Computed values

compound & symmetry & theory & bulk over shear modulus & longitudinal sound speed [km/s] & transverse sound speed [km/s] & mean sound speed [km/s] & Debye temperature [K] & minimum lattice thermal conductivity [W/(m K)] \\
\hline
C20H24F6N6O2Si & P-1 & r²SCAN+rVV10 & 2.84 & 3.99 & 1.95 & 2.19 & 318 & 1.0 \\